{"compound": "C1 F2 O3 S2", "space_group": "#152", "system": "scheme: MBD, parts: molecules", "method": "HSE06 without dispersion (on r2SCAN+rVV10's structures)", "lattice energy in HSE06 without a dispersion term [kJ/mol]": 15.8}
{"compound": "uzonite (As4S5)", "system": "scheme: MBD, parts: molecules", "method": "HSE06 without dispersion (on r2SCAN+rVV10's structures)", "lattice energy in HSE06 without a dispersion term [kJ/mol]": 9.3}